DFT results

rMGGAC run on CdZn4SSe4 in I-4m2 finished: theoretical band gap = 2.4 eV
GW (G₀W₀@r2SCAN) run on weberite-type La3TaO7, -0.5% [100] uniaxial strain finished: theoretical band gap = 5.4 eV [experiment: unstrained La3TaO7 (orthorhombic weberite, Cmcm): band gap 4.6 eV]
HSE06+D3(BJ) run on SnGe5P6 in Cm, at 6 GPa finished: theoretical band gap = 0.0 eV
r2SCAN+D3(BJ) run on La2STeH2 in P-3m1 finished: theoretical band gap = 2.1 eV
LDA (VWN) run on LaPt4Zn in Cmmm finished: theoretical band gap = 0.0 eV
HISS+SOC run on TeSe2 in P41212 finished: theoretical band gap = 1.3 eV
GW (G₀W₀@r2SCAN) run on KNaBa2Br6 in R3, (0001)-plane biaxial strain: +0.75% finished: theoretical band gap = 7.1 eV
vdW-DF2 run on Ga5PAsSb3 in R3m, +0.5% [11-20] uniaxial strain finished: theoretical band gap = 0.0 eV
r2SCAN run on HfAgCu4 in F-43m finished: theoretical band gap = 0.0 eV
HSE06+D3(BJ) run on Hf2TiSe3S3 in P1, 3 GPa finished: theoretical band gap = 0.4 eV
vdW-DF-cx run on BeZnS2 in Cm finished: theoretical band gap = 3.0 eV
PBEsol run on Cu3N in Pm-3m (remark: doubtful: the gap is so narrow that the bands may be crossed or inverted) finished: theoretical band gap = 0.0 eV [experiment: optical gap 1.92 eV (anti-ReO3, UV-vis absorption)]
r2SCAN+rVV10 run on Cd2PbS2Te in I-4m2 finished: theoretical band gap = 1.3 eV
BEEF-vdW run on Ta2Nb2Pt in Cm, +3.6% [010] uniaxial strain finished: theoretical band gap = 0.0 eV
PBEsol run on ordered Zr0.75Hf0.25N in Pmm2 finished: theoretical band gap = 0.0 eV
r2SCAN run on BaSr2In3Sn3H3 in R3 finished: theoretical band gap = 0.7 eV